Calculated properties

* MoP in No. 187, Ru in solid solution, chemical-potential range limited by precipitation of the pure elements or by vacancies forming spontaneously, without other compounds as competing phases: PBEsol on r²SCAN geometries (remark: the same calculation in r2SCAN missed its lab check; this route is in doubt) equilibrium activation energy Q for diffusion via Mo vacancies in the Mo-rich limit, measured from its lowest-energy site 6.31 eV, Q (V_P mechanism, equilibrium, Mo-rich, from the most stable site) 5.00 eV, Q (V_Mo mechanism, equilibrium, P-rich, from the most stable site) 4.79 eV, equilibrium activation energy Q for diffusion via P vacancies in the P-rich limit, measured from its lowest-energy site 9.57 eV
* Mo2N in No. 141, Co in solid solution, chemical-potential range limited by precipitation of the pure elements or by vacancies forming spontaneously, without other compounds as competing phases: PBEsol on r²SCAN geometries (remark: the same calculation in r2SCAN missed its lab check; the host's order may not be its lowest; the perfect host can distort, which makes this less sure; may not be converged with the cell's size; this route is in doubt) equilibrium activation energy Q for diffusion via Mo vacancies in the Mo-rich limit, measured from its lowest-energy site 2.87 eV, Q (V_Mo mechanism, equilibrium, N-rich, from the most stable site) 2.57 eV
* MoN in No. 62, W in solid solution, chemical-potential range limited by precipitation of the pure elements or by vacancies forming spontaneously, without other compounds as competing phases: r2SCAN (remark: this method missed its lab check; the perfect host can distort, which makes this less sure; this route is in doubt) equilibrium activation energy Q for diffusion via Mo vacancies in the Mo-rich limit, measured from its lowest-energy site 3.59 eV, Q (V_Mo mechanism, equilibrium, N-rich, from the most stable site) 2.57 eV
* Mo2C in No. 60, Al in solid solution, chemical-potential range limited by precipitation of the pure elements or by vacancies forming spontaneously, without other compounds as competing phases: PBEsol on r²SCAN geometries (remark: the same calculation in r2SCAN missed its lab check) equilibrium activation energy Q for diffusion via Mo vacancies in the Mo-rich limit, measured from its lowest-energy site 5.57 eV, Q (V_Mo mechanism, equilibrium, C-rich, from the most stable site) 5.27 eV
* MoSi2 in No. 139, Ni in solid solution, chemical-potential range limited by precipitation of the pure elements or by vacancies forming spontaneously, without other compounds as competing phases: optB86b-vdW on r²SCAN geometries (remark: the same calculation in r2SCAN missed its lab check; may not be converged with the cell's size; this route is in doubt) equilibrium activation energy Q for diffusion via Mo vacancies in the Mo-rich limit, measured from its lowest-energy site 10.46 eV, Q (V_Si mechanism, equilibrium, Mo-rich, from the most stable site) 2.33 eV, Q (V_Mo mechanism, equilibrium, Si-rich, from the most stable site) 7.77 eV, equilibrium activation energy Q for diffusion via Si vacancies in the Si-rich limit, measured from its lowest-energy site 3.78 eV